According to r2SCAN+rVV10, the reaction O-H* + PO(OMe)3 → O-PO(OMe)2* + MeOH (first ligand exchange) on hydroxylated α-cristobalite SiO2(101) with 4.9 single silanols per nm² (cell cross-section 1.63 nm² parallel to the surface) (remark: not checked against measurements) has an adsorption energy before reaction (negative if bound) of -1.17 eV, a reaction energy ΔE, separated reactants → separated products of -0.64 eV, a reaction energy ΔE, separated reactants → separated products, at the most favorable site found of -0.72 eV, an E_rxn with the gaseous product still adsorbed, relative to the separated reactants of -1.10 eV and an energy of desorption of the gaseous product of 0.46 eV.

At the rev-vdW-DF2 level, an ordered monolayer of the phosphonic acid C12H24F3O3P (R-PO(OH)2 → RPO3H* + H*, R = 12,12,12-trifluorododecyl, H* on a surface anion) on bare Cu2O(111) (3.23 molecules per nm², 1 per cell) (remark: not checked against measurements; a non-stoichiometric surface may be more stable; includes a rearrangement of the surface) shows a reaction energy per molecule relative to the uncoated surface and gas-phase molecules (negative = favorable) of -3.13 eV and an area-normalized reaction energy with respect to the uncoated substrate and the vapor (negative values favorable) of -10.1 eV/nm².